{"formula": "methylated amorphous SiO2 with 2.8 Si-CH3/nm² and 1.4 OH/nm² (model of SiOCH)", "case": "reaction O-H* + Ru(EtCp)(NC4H4) → O-Ru(EtCp)* + pyrrole (Ru(EtCp)(NC4H4) = (ethylcyclopentadienyl)(pyrrolyl)ruthenium) at a full inhibitor layer of acetic acid (bound by AcOH + OH* → C2H3O2* + H2O; 0.7 per nm²), 1.45 nm² slab cell, gas phase at 10 Pa", "xc": "transition-state theory on optB88-vdW//r2SCAN+rVV10", "remark": "not checked against measurements; no saddle was found; one patch of a glass that a learned potential made; the products lie above the transition state; the slab may have a lower form; with estimated vibrations", "base-10 logarithm of the reactive sticking coefficient, 250 °C": -11.2}
{"formula": "InGaZnO4 (amorphous)", "case": "Ga atom (bonded to 4 O; 3.49 Å from the defect) at an O vacancy holding one H (charge -1; as H on metal; the missing O was bonded to 1 Ga and 2 Zn; nearest metals Ga at 1.8 Å, Zn at 2.1 Å, In at 2.5 Å, Zn at 3.0 Å and Zn at 3.4 Å)", "xc": "r²SCAN", "remark": "such values missed their lab check; a learned potential made the glass; metals trap two of the electrons, and in HSE06 such forms are almost never as stable as charge +1; includes a lasting rearrangement of the glass; the sign means little, as η is near 1", "⁷¹Ga quadrupole coupling constant (C_Q) [MHz]": 13.7, "EFG tensor asymmetry": 0.94}
{"formula": "Ru(cyclo[C(CHCH3)CHCHCHCH])(dmpd) adsorbed on Ru(10-11)", "case": "dmpd: 2,4-dimethylpentadienyl", "xc": "rev-vdW-DF2", "remark": "this method missed its lab check; close to its periodic image, so may depend on the cell's size; some starts fell apart, so it may be short-lived", "ΔE_f (vs. Ru(s), CH4(g), H2(g)) [eV]": 9.95}
{"formula": "Ga2O3 (amorphous)", "case": "O atom (bonded to 3 Ga at 1.92 to 1.94 Å), melt-quench model no. 1, without defects", "xc": "r2SCAN with semicore states", "remark": "such values missed their lab check; a learned potential made the glass", "C_Q (e²qQ/h) of ¹⁷O [MHz]": 5.89}
{"formula": "adsorbate-free Si(100) with buckled Si-Si dimers in a p(2×2) arrangement", "case": "S atom (bonded to O and 2 Cl) of intact adsorbed SOCl2, at a coverage of 0.85/nm²", "xc": "r2SCAN+rVV10", "remark": "at best metastable, as a reacted form is lower; a bond of the surface opens", "S–O bond length [Å]": 1.62, "smallest bond length d(S–Cl) [Å]": 2.41, "longest S–Cl bond [Å]": 2.46, "height z (z = 0 at the top heavy atom of the adsorbate-free surface) [Å]": 1.5}
{"formula": "amorphous HfO2 with an unpassivated surface", "case": "etch step CH2F2(g) → CH2F (on 1 Hf and 1 O) + F (on 1 Hf) (CH2F2 breaking its C-F bond), cell area 1.19 nm²", "xc": "r2SCAN+rVV10", "remark": "one patch of a glass that a learned potential made", "net Bader charge on the reacting O atom at the saddle point [e]": -1.35, "net Bader charge on the reacting Hf atom at the saddle point [e]": 2.74, "net Bader charge on the reacting C atom at the saddle point [e]": 0.93, "net Bader charge on the reacting F atom at the saddle point [e]": -0.68}
{"formula": "amorphous In-Ga-Zn oxide (In:Ga:Zn = 1:3:2)", "case": "Ga atom (neighbours O at 1.83, 1.86, 1.87 and 1.89 Å; nearest metal Ga at 3.09 Å; 2.32 Å from the defect) at interstitial H (charge +1; as a hydroxyl; nearest metals Ga at 2.3 Å, Zn at 2.4 Å, Ga at 3.3 Å, Zn at 3.3 Å and Zn at 3.4 Å)", "xc": "HSE06 ΔSCF on r2SCAN geometries", "remark": "not checked against measurements; a learned potential made the glass; without the cell's charged background, about 0.2 eV higher per unit of positive charge", "ΔE_B(Ga 2p) with respect to the pristine-film Ga average [eV]": 0.77}
{"formula": "BO* dissociation to B* and O* on the Mo(321) surface", "xc": "non-spin-polarized r2SCAN+rVV10//rev-vdW-DF2", "remark": "the same calculation in rev-vdW-DF2 missed its lab check; these minima needn't be the lowest", "forward activation energy from the local minimum immediately preceding the transition state [eV]": 0.892, "barrier of the reverse reaction from the nearest minimum on the product side of the transition state [eV]": 0.451}
{"formula": "amorphous Ta2O5 slab bearing 4.7 OH per square nanometer of surface", "case": "band of the O-H stretch of OH bonded to two Ta (the lower in wavenumber of 2 such; one mode per cell), simulation cell of 1.3 nm²", "xc": "rev-vdW-DF2", "remark": "such values missed their lab check in r2SCAN+rVV10; one small patch, and a learned potential made the glass", "wave number (harmonic) [cm^-1]": 3612}
{"formula": "gaseous Mg2(dmamp)2(acac)2", "case": "from the crystal with space group P-1, 1 formula unit per primitive cell", "xc": "rev-vdW-DF2", "electric dipole moment [D]": 0.00, "lowest harmonic wavenumber [cm^-1]": 12, "Mg-O bond length (avg.) [Å]": 1.994, "Mg-N bond length (avg.) [Å]": 2.253, "mean bridged Mg-Mg distance [Å]": 3.036}